{"compound": "YNbRh2Sb2", "space_group": "Pmn21", "method": "HSE06 with spin–orbit coupling", "Seebeck tensor component Saa at 600 K without doping [uV/K]": 447, "Seebeck tensor component Saa at 900 K without doping [uV/K]": 288, "thermoelectric power of the undoped crystal parallel to the b axis at 600 K [uV/K]": -653, "thermoelectric power of the undoped crystal parallel to the b axis at 900 K [uV/K]": -324, "intrinsic Seebeck coefficient along the c axis at 600 K [uV/K]": -184, "intrinsic Seebeck coefficient along the c axis at 900 K [uV/K]": -179}